amorphous ternary oxide containing indium and gallium in a mole ratio of 1 to 5, In atom (neighbours O at 2.08, 2.10, 2.10, 2.17 and 2.38 Å; nearest metal Ga at 3.05 Å; 4.98 Å from the defect) at an O vacancy holding one H (charge 0; as H on metal; the missing O was bonded to 1 In and 2 Ga; nearest metals Ga at 1.8 Å, Ga at 2.2 Å, In at 2.2 Å, Ga at 2.9 Å and Ga at 3.3 Å); HSE06 on r²SCAN geometries (remark: not checked against measurements; a learned potential made the glass; it may ionize in a larger cell; this method's Ga and In couplings were 30 to 70% too small in two measured radicals; the isotropic part lacks core polarization; this form is never the stable one in HSE06); ¹¹⁵In isotropic hyperfine coupling constant 171 MHz; ¹¹⁵In hyperfine coupling tensor principal component (smallest in magnitude) 167 MHz; principal hyperfine parameter Aii of ¹¹⁵In (second largest in magnitude) 168 MHz; ¹¹⁵In A-tensor principal value (largest by absolute value) 177 MHz
amorphous InGaZnO4 cooled from the melt at 270 K/ps, In atom (neighbours O at 2.09, 2.15, 2.17 and 2.19 Å; nearest metal Zn at 2.97 Å; 2.38 Å from the defect) at an O vacancy holding one H (charge 0; as H on metal; the missing O was bonded to 1 In, 1 Ga and 2 Zn; nearest metals Ga at 1.8 Å, Zn at 1.9 Å, Zn at 2.2 Å, In at 2.4 Å and Zn at 3.4 Å); HSE06 on r²SCAN geometries (remark: not checked against measurements; a learned potential made the glass; it may ionize in a larger cell; this method's Ga and In couplings were 30 to 70% too small in two measured radicals; the isotropic part lacks core polarization; this form is never the stable one in HSE06); ¹¹⁵In isotropic hyperfine coupling constant 1475 MHz; ¹¹⁵In hyperfine coupling tensor principal component (smallest in magnitude) 1431 MHz; principal hyperfine parameter Aii of ¹¹⁵In (second largest in magnitude) 1434 MHz; ¹¹⁵In A-tensor principal value (largest by absolute value) 1560 MHz
amorphous In-Ga oxide (In:Ga = 1:1), In atom (neighbours O at 2.05, 2.06, 2.10, 2.27 and 2.30 Å; nearest metal Ga at 2.90 Å; 3.81 Å from the defect) at an O vacancy (charge +1; the missing O was bonded to 1 In and 2 Ga; nearest metals Ga at 1.6 Å, In at 2.1 Å, Ga at 2.8 Å, In at 3.4 Å and Ga at 3.5 Å); LAK on r²SCAN geometries (remark: not checked against measurements; a learned potential made the glass; the isotropic part lacks core polarization); ¹¹⁵In isotropic hyperfine coupling constant 83.0 MHz; ¹¹⁵In hyperfine coupling tensor principal component (smallest in magnitude) 81.0 MHz; principal hyperfine parameter Aii of ¹¹⁵In (second largest in magnitude) 82.0 MHz; ¹¹⁵In A-tensor principal value (largest by absolute value) 87.0 MHz
amorphous In-Ga-Zn-O (In:Ga:Zn = 1:2:1), In atom (neighbours O at 2.12, 2.12, 2.15 and 2.23 Å; H at 2.29 Å; nearest metal Ga at 3.10 Å; 2.07 Å from the defect) with the most spin in its sphere at an O vacancy holding one H (charge 0; as H on metal; the missing O was bonded to 2 In and 1 Ga; nearest metals Ga at 2.0 Å, In at 2.1 Å, In at 2.2 Å, In at 3.2 Å and Zn at 3.3 Å); LAK on r²SCAN geometries (remark: not checked against measurements; a learned potential made the glass; it may ionize in a larger cell; the isotropic part lacks core polarization; this form is never the stable one in HSE06); ¹¹⁵In isotropic hyperfine coupling constant 3704 MHz; ¹¹⁵In hyperfine coupling tensor principal component (smallest in magnitude) 3642 MHz; principal hyperfine parameter Aii of ¹¹⁵In (second largest in magnitude) 3648 MHz; ¹¹⁵In A-tensor principal value (largest by absolute value) 3821 MHz